{"formula": "orthorhombic YSc2InN4", "sg": "Cmme", "xc": "PBE", "remark": "doubtful: it includes the strain energy of another functional's geometry", "ΔE relative to the I4/mmm configuration [meV per atom]": -23.10}